| compound | case | theory | remark | infrared intensity gained (per cell, as that of one line of the same height) [km/mol] |
|---|---|---|---|---|
| alpha-cristobalite SiO₂ (101) surface carrying 4.9 × 10¹⁴ single silanols/cm² | gain peak (mostly the symmetric C-H stretch of CH3 bonded to In) in the infrared difference spectrum (after less before, reacting groups only, field normal to the surface, 20 cm-1 line width) of the step O-SiMe3* + InMe3 → O-InMe2* + SiMe4 (earlier: SiMe3(NMe2) binds at O-H and loses NMe2 as HNMe2), supercell cross-section 1.6 nm² | r2SCAN+rVV10 | not checked against measurements; the product may have lower forms | 3.6 |